Computed values

Task: estimate the DFT-PBEsol result for ordered Hf0.75Zr0.25C (space group Pm-3m, No. 221).
Answer: formation energy -1.01 eV per atom